DFT results

compound  space group  theory  result
Ti3VSb2(PO4)6  R3  r2SCAN+U  field gradient Vzz (V) -0.077 ×10²¹ V/m²; field gradient's asymmetry (V) 0.09; quadrupole coupling size (V) 0.097 MHz; highest NQR line (V) 0.021 MHz
Mg2GaSn2  Cmc21  r2SCAN  field gradient Vzz (Ga) -2.81 ×10²¹ V/m²; field gradient's asymmetry (Ga) 0.27; quadrupole coupling size (Ga) 11.6 MHz; highest NQR line (Ga) 5.87 MHz
Ag5Au5Al2  C2/m  r2SCAN  field gradient Vzz (Al) 0.16 ×10²¹ V/m²; field gradient's asymmetry (Al) 0.74; quadrupole coupling size (Al) 0.584 MHz; highest NQR line (Al) 0.161 MHz
Ti2Mn  Cmcm  r2SCAN  field gradient Vzz (Mn) 1.70 ×10²¹ V/m²; field gradient's asymmetry (Mn) 0.35; quadrupole coupling size (Mn) 13.6 MHz; highest NQR line (Mn) 3.98 MHz
YCu2GaAl  Imm2  r2SCAN  field gradient Vzz (Y) 3.98 ×10²¹ V/m²; field gradient's asymmetry (Y) 0.14; field gradient Vzz (Ga) -1.31 ×10²¹ V/m²; field gradient's asymmetry (Ga) 0.20; quadrupole coupling size (Ga) 5.42 MHz; highest NQR line (Ga) 2.73 MHz
SrCa2MgBr8  P2/m  r2SCAN+rVV10  field gradient Vzz (Sr) 3.07 ×10²¹ V/m²; field gradient's asymmetry (Sr) 0.65; quadrupole coupling size (Sr) 22.6 MHz; highest NQR line (Sr) 3.64 MHz; field gradient Vzz (Ca) -0.47 ×10²¹ V/m²; field gradient's asymmetry (Ca) 0.73
Ba2NiPdO5  Cmc21  r2SCAN+U  field gradient Vzz (Ni) 5.77 ×10²¹ V/m²; field gradient's asymmetry (Ni) 0.32; quadrupole coupling size (Ni) 22.6 MHz; highest NQR line (Ni) 11.5 MHz
Ba3Fe2O5Br2  I213  r2SCAN+U  field gradient Vzz (Ba) 13.5 ×10²¹ V/m²; field gradient's asymmetry (Ba) 0.62; quadrupole coupling size (Ba) 76.9 MHz; highest NQR line (Ba) 40.9 MHz; field gradient Vzz (Fe) -2.34 ×10²¹ V/m²; field gradient's asymmetry (Fe) 0.00
BaAg2SnSe3S  P1  r2SCAN+rVV10  field gradient Vzz (Ba) -2.43 ×10²¹ V/m²; field gradient's asymmetry (Ba) 0.58; quadrupole coupling size (Ba) 13.8 MHz; highest NQR line (Ba) 7.30 MHz; field gradient Vzz (Sn) -1.41 ×10²¹ V/m²; field gradient's asymmetry (Sn) 0.33
CaGa2Cl8  C2/c  r2SCAN+rVV10  field gradient Vzz (Ca) -0.86 ×10²¹ V/m²; field gradient's asymmetry (Ca) 0.74; quadrupole coupling size (Ca) 0.851 MHz; highest NQR line (Ca) 0.172 MHz; field gradient Vzz (Ga) -1.38 ×10²¹ V/m²; field gradient's asymmetry (Ga) 0.71
Pd2In2O7  Fd-3m  r2SCAN  field gradient Vzz (In) -9.26 ×10²¹ V/m²; field gradient's asymmetry (In) 0.00; quadrupole coupling size (In) 173 MHz; highest NQR line (In) 28.8 MHz
Hf4ON  P21/c  r2SCAN  field gradient Vzz (O) 0.92 ×10²¹ V/m²; field gradient's asymmetry (O) 0.83; quadrupole coupling size (O) 0.572 MHz; highest NQR line (O) 0.156 MHz; field gradient Vzz (N) -0.53 ×10²¹ V/m²; field gradient's asymmetry (N) 0.72
Tl2AuCl4  P4/mmm  r2SCAN+rVV10  field gradient Vzz (Tl) -2.02 ×10²¹ V/m²; field gradient's asymmetry (Tl) 0.78; field gradient Vzz (Cl) 15.3 ×10²¹ V/m²; field gradient's asymmetry (Cl) 0.04; quadrupole coupling size (Cl) 30.2 MHz; highest NQR line (Cl) 15.1 MHz
K3La3USe8  R-3m  r2SCAN+rVV10  field gradient Vzz (K) -1.03 ×10²¹ V/m²; field gradient's asymmetry (K) 0.11; quadrupole coupling size (K) 1.50 MHz; highest NQR line (K) 0.753 MHz; field gradient Vzz (La) 5.63 ×10²¹ V/m²; field gradient's asymmetry (La) 0.29
CsCa(CO3)F  P-62m  r2SCAN  field gradient Vzz (Cs) 5.33 ×10²¹ V/m²; field gradient's asymmetry (Cs) 0.78; quadrupole coupling size (Cs) 0.442 MHz; highest NQR line (Cs) 0.089 MHz; field gradient Vzz (Ca) -1.21 ×10²¹ V/m²; field gradient's asymmetry (Ca) 0.39
RbBiCdSe3  P21/m  r2SCAN+rVV10  field gradient Vzz (Rb) -0.87 ×10²¹ V/m²; field gradient's asymmetry (Rb) 0.18; quadrupole coupling size (Rb) 2.79 MHz; highest NQR line (Rb) 1.40 MHz; field gradient Vzz (Bi) -15.2 ×10²¹ V/m²; field gradient's asymmetry (Bi) 0.07
YSc2AgC  P4/mmm  r2SCAN  field gradient Vzz (Ag) -12.0 ×10²¹ V/m²; field gradient's asymmetry (Ag) 0.00; field gradient Vzz (C) 0.84 ×10²¹ V/m²; field gradient's asymmetry (C) 0.00
LaNi2Si2  P4/nmm  r2SCAN  field gradient Vzz (La) 4.25 ×10²¹ V/m²; field gradient's asymmetry (La) 0.00; quadrupole coupling size (La) 21.1 MHz; highest NQR line (La) 4.53 MHz
Fe2Ni5Al  I4/mmm  r2SCAN  field gradient Vzz (Fe) 2.90 ×10²¹ V/m²; field gradient's asymmetry (Fe) 0.00; field gradient Vzz (Al) 0.11 ×10²¹ V/m²; field gradient's asymmetry (Al) 0.00; quadrupole coupling size (Al) 0.401 MHz; highest NQR line (Al) 0.120 MHz
Mn6Ga2C  P4/mmm  r2SCAN  field gradient Vzz (Ga) 0.59 ×10²¹ V/m²; field gradient's asymmetry (Ga) 0.00; quadrupole coupling size (Ga) 2.42 MHz; highest NQR line (Ga) 1.21 MHz; field gradient Vzz (C) 0.20 ×10²¹ V/m²; field gradient's asymmetry (C) 0.00
BaCeAlS4  P21/m  r2SCAN+rVV10  field gradient Vzz (Ba) -6.29 ×10²¹ V/m²; field gradient's asymmetry (Ba) 0.34; quadrupole coupling size (Ba) 35.9 MHz; highest NQR line (Ba) 18.3 MHz; field gradient Vzz (Al) -0.61 ×10²¹ V/m²; field gradient's asymmetry (Al) 0.60
caesium tetrafluoroberyllate  Pnma  r2SCAN  field gradient Vzz (Be) -0.048 ×10²¹ V/m²; field gradient's asymmetry (Be) 0.91; quadrupole coupling size (Be) 0.062 MHz; highest NQR line (Be) 0.035 MHz
CeNiP  P63/mmc  r2SCAN  field gradient Vzz (Ni) 7.08 ×10²¹ V/m²; field gradient's asymmetry (Ni) 0.00; quadrupole coupling size (Ni) 27.7 MHz; highest NQR line (Ni) 13.9 MHz; field gradient Vzz (P) -1.37 ×10²¹ V/m²; field gradient's asymmetry (P) 0.00
La4Zn2O  I4/mmm  r2SCAN  field gradient Vzz (Zn) 5.22 ×10²¹ V/m²; field gradient's asymmetry (Zn) 0.00; quadrupole coupling size (Zn) 15.4 MHz; highest NQR line (Zn) 4.62 MHz; field gradient Vzz (O) 2.90 ×10²¹ V/m²; field gradient's asymmetry (O) 0.00
Nb3NiRu2  Cmmm  r2SCAN  field gradient Vzz (Ni) 2.70 ×10²¹ V/m²; field gradient's asymmetry (Ni) 0.51; quadrupole coupling size (Ni) 10.6 MHz; highest NQR line (Ni) 5.51 MHz
FeNi  P-6m2  r2SCAN  field gradient Vzz (Fe) 2.12 ×10²¹ V/m²; field gradient's asymmetry (Fe) 0.00; field gradient Vzz (Ni) -3.38 ×10²¹ V/m²; field gradient's asymmetry (Ni) 0.00; quadrupole coupling size (Ni) 13.3 MHz; highest NQR line (Ni) 6.63 MHz
In8GaSn5  I-4  r2SCAN  field gradient Vzz (Ga) -0.59 ×10²¹ V/m²; field gradient's asymmetry (Ga) 0.00; quadrupole coupling size (Ga) 2.43 MHz; highest NQR line (Ga) 1.21 MHz
CsVF5  C2/c  r2SCAN+U  field gradient Vzz (Cs) 0.81 ×10²¹ V/m²; field gradient's asymmetry (Cs) 0.93; quadrupole coupling size (Cs) 0.067 MHz; highest NQR line (Cs) 0.013 MHz; field gradient Vzz (V) -10.8 ×10²¹ V/m²; field gradient's asymmetry (V) 0.14
TlHIBr  R3m  r2SCAN+rVV10  field gradient Vzz (I) 19.4 ×10²¹ V/m²; field gradient's asymmetry (I) 0.00; quadrupole coupling size (I) 323 MHz; highest NQR line (I) 97.0 MHz; field gradient Vzz (Br) 45.2 ×10²¹ V/m²; field gradient's asymmetry (Br) 0.00
C9H8ClN9O6  P-1  r2SCAN+rVV10  field gradient Vzz (Cl) -2.90 ×10²¹ V/m²; field gradient's asymmetry (Cl) 0.96; quadrupole coupling size (Cl) 5.72 MHz; highest NQR line (Cl) 3.27 MHz
NaTl3(SeO4)2  P-3m1  r2SCAN  field gradient Vzz (Na) -0.088 ×10²¹ V/m²; field gradient's asymmetry (Na) 0.00; quadrupole coupling size (Na) 0.221 MHz; highest NQR line (Na) 0.111 MHz; field gradient Vzz (Se) -2.41 ×10²¹ V/m²; field gradient's asymmetry (Se) 0.00
Mg14ZrCu  P-6m2  r2SCAN  field gradient Vzz (Zr) 2.12 ×10²¹ V/m²; field gradient's asymmetry (Zr) 0.00; quadrupole coupling size (Zr) 9.01 MHz; highest NQR line (Zr) 2.70 MHz; field gradient Vzz (Cu) 0.93 ×10²¹ V/m²; field gradient's asymmetry (Cu) 0.00